{"formula": "Sc3Ga4AlAs8", "sg": "No. 6", "xc": "HSE06", "average nearest-neighbor distance around Sc (CN = 4) [Å]": 2.606}
{"formula": "Sc3GaAl2P6", "sg": "No. 21", "xc": "HSE06", "average nearest-neighbor distance around Sc (CN = 4) [Å]": 2.660}